DFT results

DFT (r2SCAN) gives Cs3AgO (P63/mmc) a formation energy per atom of -0.7 eV/atom.
DFT (PBE) predicts that orthorhombic SiBPO6 (Fdd2) has a formation energy per atom of -2.4 eV/atom.
DFT (r2SCAN) gives orthorhombic KInF4 (Cmcm) a formation energy per atom of -2.9 eV/atom.
r2SCAN+rVV10 predicts that orthorhombic Cs2SiN2 (Ibam) (nonmagnetic calculation) has a formation energy per atom of -0.7 eV/atom.